InTeI(20-1) slab (P2₁/c, No. 14), I-terminated, with Te and In beneath, from the bulk band edges by r2SCAN+rVV10 -> ionization potential (IP) 6.34 eV
ZrHf₃O₈(112) slab (I-42m, No. 121), terminated by 2 O, with 2 O and Hf₃Zr beneath, from the bulk band edges by HSE06 -> conduction band minimum below the vacuum level 2.07 eV
AlZr₄C₃(0001) slab (P6₃/mmc, No. 194), Zr-terminated, with C beneath by r²SCAN -> workfunction 4.57 eV
SrCuPS4 (I-4), (112) surface, ending in S over 2 S, from the bulk band edges by r2SCAN+rVV10 -> conduction band minimum below the vacuum level 3.00 eV
chalcopyrite BeGeP₂(001) slab, terminated by half a layer of P, with BeGe beneath, from the bulk band edges by r²SCAN -> conduction band minimum below the vacuum level 4.58 eV
LiZn(CO₃)(OH) (Pmn2₁, No. 31), Al_Zn by r2SCAN with HSE06 band edges (remark: further charges may be stable) -> E(0/+) - E_VBM 3.85 eV, E_CBM - E(0/+) 2.07 eV
InAgGeTe₄ (I-4, No. 82), Hᵢ, under the most favorable growth conditions for the defect by r2SCAN+rVV10 with HSE06 band edges -> ΔEf(q = +1) with the Fermi energy at the VBM 0.99 eV, ΔEf(q = 0) with the Fermi energy at the VBM 2.24 eV, ΔEf(q = -1) with the Fermi energy at the VBM 2.66 eV
BABF (P-62c, No. 190), Va_O, under the most favorable growth conditions for the defect by r2SCAN with HSE06 band edges (remark: further charges may be stable) -> defect formation energy at mid-gap 2.01 eV
barium zirconium borate(01-12) slab (R-3c, No. 167), O-terminated, with half a layer of Ba and B beneath by r²SCAN -> surface energy σ 0.86 J/m²
β-gallium(III) oxide, (C_O + Hf_Ga) complex by PBE0 (remark: the host may rearrange around C_O–Hf_Ga(+2)) -> E(+/2+) - E_VBM 2.34 eV
BeCdTe₂ (I-42d, No. 122), N_Te, under the most favorable growth conditions for the defect by r2SCAN+rVV10 with HSE06 band edges -> ΔEf(q = +1) with the Fermi energy at the VBM 4.42 eV, ΔEf(q = 0) with the Fermi energy at the VBM 3.80 eV, ΔEf(q = -1) with the Fermi energy at the VBM 3.86 eV
Zn₄RuY₂(110) slab (P4/nmm, No. 129), YZn₂-terminated, with Zn beneath and, on the other side, Zn-terminated, with YRu beneath by r²SCAN -> average surface energy of the two slab faces 1.40 J/m², mean tensile surface stress τ (in-plane average) 2.1 N/m
coesite (silica) (C2/c, No. 15), F_O, 8f site at (0.21, 0.46, 0.98) by r2SCAN with HSE06 band edges -> number of unpaired electrons per defect of charge +1 0.00, number of unpaired electrons per defect of charge 0 1, number of unpaired electrons per defect of charge -1 0.00
AgBi₃O₁₀P₂ (P1, No. 1), C_O, 1a site at x = 0.21, y = 0.51, z = 0.73, in equilibrium with the competing phases the host would decompose into by r2SCAN with HSE06 band edges (remark: further charges may be stable) -> defect formation energy at mid-gap 10.33 eV
La4Cu3MoO12 (P21/m), (001) surface, ending in O over La2MoO5 by r²SCAN -> surface energy σ 0.82 J/m²
α-Sr₂GeN₂(110) slab, Ge-terminated, with Sr beneath by r²SCAN -> change in distance of the outermost Ge atoms from the slab midplane on relaxation 0.02 angstrom